Computed values

[RPBE//r2SCAN+rVV10] Si(001)-(2×1) with all other surface sites capped by H, reaction SnCl4(g) → SnCl3* + Cl* (dissociative adsorption) at neighbouring atoms of two dimers in one row (bare Si and bare Si), 2.36 nm² cell (remark: not checked against measurements): reaction energy ΔE, separated reactants → product = -2.42 eV
[r2SCAN (VASP)] cubic gallium antimonide (F-43m, No. 216), Si substituting for Ga at the (110) antiphase boundary, charge +1 (remark: not checked against measurements): segregation energy at the site closest to the fault plane (negative = bound) = -0.205 eV
[CCSD(T)//PBE0-D3(BJ)] gas-phase reaction AlHI2 → AlHI + I (remark: not checked against measurements): bond strength as the dissociation enthalpy at T = 298 K = 338.3 kJ/mol
[PBE0-D3(BJ)//ωB97X-D3(BJ)] the gas-phase dissociative electron attachment e⁻ + SnH3(NEt2) → SnH3 + NEt2⁻ (remark: not checked against measurements): thermochemical onset at 0 K = 1.79 eV